First-principles data

rev-vdW-DF2 run on a parallel bilayer of InSe in AbbA AbbA stacking, at -4% biaxial strain, sites lettered from the bottom, anions in capitals (remark: not checked against measurements; sensitive to the choice of valence shells) finished: ΔE vs. AbbA BccB stacking = 73.19 meV per unit cell, d_int (distance between the layers' facing atomic planes) = 3.742 Å
r²SCAN+rVV10 run on parallel bilayer of GaSe-type AlTe on InSe with its upper layer shifted 1/6 of the cell's long diagonal from AbbA AbbA stacking, sites lettered from the bottom, anions in capitals, strained to a common lattice, AbbA BccB is at 1/3 (remark: not checked against measurements) finished: ΔE vs. AbbA BccB stacking = 52.07 meV per unit cell, d_int (distance between the layers' facing atomic planes) = 3.778 Å, potential step ΔV (upper minus lower vacuum) = 79.4 mV
DFT-LDA run on a bilayer of GaSe-type In2SSe (Se-In-In-S from the bottom) on InSe in AbbA CaaC stacking, sites lettered from the bottom, anions in capitals, strained to a common lattice (remark: not checked against measurements) finished: ΔE vs. AbbA BccB stacking = -0.51 meV per unit cell, d_int (distance between the layers' facing atomic planes) = 2.889 Å, potential step ΔV (upper minus lower vacuum) = -183.9 mV, rigid-layer shear mode frequency = 14.3 cm^-1, LB mode frequency (rigid-layer approximation) = 25.4 cm^-1